Calculated properties

DFT (PBEsol) gives Cs2U2HfTiTe10 (P2/m) a density of states within about 0.4 eV of the Fermi level of 0.883 states/eV per atom, a spin polarisation near the Fermi level of 65.93 %, a largest spin moment on one atom of 1.830 μB and an energy of mixing from CsUTiTe5 and CsUHfTe5 in the Pmma structure of 0.476 meV/atom.

SCAN+rVV10 predicts that a neutral chromium-site vacancy (V_{Cr}) (13-fold site) in Cr5Ir (P4/mmm) (24 atoms per supercell) (remark: doubtful) has a density of states within about 0.4 eV of the Fermi level of 0.547 states/eV per atom, a spin polarisation near the Fermi level of 47.03 %, a net spin moment of the cell of 5.687 μB and a largest spin moment on one atom of 2.240 μB.

r2SCAN+SOC predicts that HfMo2N2Ti (Pm) has a density of states within about 0.4 eV of the Fermi level of 0.438 states/eV per atom.

r2SCAN meta-GGA gives In substituting for Cu in CuTi2Te4 (I41/amd) (1 in 4) a density of states within about 0.4 eV of the Fermi level of 0.487 states/eV per atom, a spin polarisation near the Fermi level of 78.81 %, a net spin moment of the cell of 6.034 μB and a largest spin moment on one atom of 0.819 μB.

r2SCAN meta-GGA gives CuHf4Rh (P4/mmm) a density of states within about 0.4 eV of the Fermi level of 0.646 states/eV per atom.

optB86b-vdW gives AgCuMn4Pt2 (C222) (remark: not the ground state) a density of states within about 0.4 eV of the Fermi level of 0.701 states/eV per atom, a spin polarisation near the Fermi level of -35.36 % and a largest spin moment on one atom of 3.687 μB.

HSE06 hybrid DFT predicts that a neutral tin-site vacancy (V_{Sn}) (site 3 of 4) in Sn9SrY2 (P4/mmm) (24 atoms per supercell) has a density of states within about 0.4 eV of the Fermi level of 0.437 states/eV per atom.

HSE06 hybrid DFT gives Al2CeIn6Pd2 (C2/m) a density of states within about 0.4 eV of the Fermi level of 0.228 states/eV per atom, a spin polarisation near the Fermi level of 0.43 % and a largest spin moment on one atom of 1.014 μB.

DFT-LDA gives Nb3S8Sn (Cm) (remark: doubtful: the average over energy may be far from the value at the Fermi level itself, and can even change the other way) a density of states within about 0.4 eV of the Fermi level of 0.616 states/eV per atom.

HSE06 hybrid DFT gives a neutral S vacancy (site 2 of 8) in WMo2SnS8 (P3m1) (36-atom cell) a density of states within about 0.4 eV of the Fermi level of 0.073 states/eV per atom.

r2SCAN+SOC gives Si2Ti2W (P4/mbm) a density of states within about 0.4 eV of the Fermi level of 0.410 states/eV per atom.

rev-vdW-DF2 predicts that a neutral tin-site vacancy (V_{Sn}) (site 1 of 3) in Ca2Pt3RhSn4 (P-4m2) (30 atoms per supercell) has a density of states within about 0.4 eV of the Fermi level of 0.533 states/eV per atom.

HSE06 hybrid DFT gives a sodium-on-zirconium substitution (Na_{Zr}) in Be17Zr2 (R-3m) (substituted fraction x = 1/4) a density of states within about 0.4 eV of the Fermi level of 0.142 states/eV per atom.

DFT (PBEsol) gives RuSbZr (F-43m) a density of states within about 0.4 eV of the Fermi level of 1.106 states/eV per atom.

MS0 predicts that Pb substituting for W in W (Im-3m) (1 in 54) (remark: doubtful) has a density of states within about 0.4 eV of the Fermi level of 0.516 states/eV per atom.

HSE06 hybrid DFT predicts that a neutral La-on-K antisite in KLaFe2O6 (P4/mmm) (40-atom cell) has a density of states within about 0.4 eV of the Fermi level of 0.091 states/eV per atom, a spin polarisation near the Fermi level of 100 % and a largest spin moment on one atom of 3.742 μB.